{"formula": "zinc blende AlAs", "sg": "F-43m, #216", "case": "vanadium substitutional on Al, most stable configuration of each charge state", "xc": "HSE", "remark": "not checked against measurements", "lowest principal value of the elastic dipole (positive if it expands the crystal) (charge -1, Fermi level at the valence band top) [eV]": 1.9, "middle principal value of the elastic dipole (positive if it expands the crystal) (charge -1, Fermi level at the valence band top) [eV]": 1.9, "highest principal value of the elastic dipole (positive if it expands the crystal) (charge -1, Fermi level at the valence band top) [eV]": 4.9}
{"formula": "4H-SiC", "case": "Ga substitutional on Si next to H in an interstitial position, most stable configuration of each charge state", "xc": "HSE", "remark": "the pair may not be bound; not checked against measurements", "lowest principal value of the elastic dipole (positive if it expands the crystal) (charge -2, Fermi level at the valence band top) [eV]": 6.5, "middle principal value of the elastic dipole (positive if it expands the crystal) (charge -2, Fermi level at the valence band top) [eV]": 7.2, "highest principal value of the elastic dipole (positive if it expands the crystal) (charge -2, Fermi level at the valence band top) [eV]": 18.8}
{"formula": "cubic Sc2O3", "sg": "Ia-3, #206", "case": "Mg substitutional on Sc next to a missing Sc atom, most stable configuration of each charge state", "xc": "HSE", "remark": "the supercell may bias an open shell's anisotropy; not checked against measurements", "lowest principal value of the elastic dipole (positive if it expands the crystal) (charge -1, Fermi level at the valence band top) [eV]": -5.0, "middle principal value of the elastic dipole (positive if it expands the crystal) (charge -1, Fermi level at the valence band top) [eV]": 6.1, "highest principal value of the elastic dipole (positive if it expands the crystal) (charge -1, Fermi level at the valence band top) [eV]": 7.6}
{"formula": "monoclinic HfO2", "sg": "P21/c", "case": "La on Hf's site next to interstitial Li, in its lowest form at each charge", "xc": "HSE", "remark": "the supercell may bias an open shell's anisotropy; not checked against measurements", "lowest principal value of the elastic dipole (positive if it expands the crystal) (charge +1, Fermi level at the valence band top) [eV]": 17.8, "middle principal value of the elastic dipole (positive if it expands the crystal) (charge +1, Fermi level at the valence band top) [eV]": 29.0, "highest principal value of the elastic dipole (positive if it expands the crystal) (charge +1, Fermi level at the valence band top) [eV]": 33.4}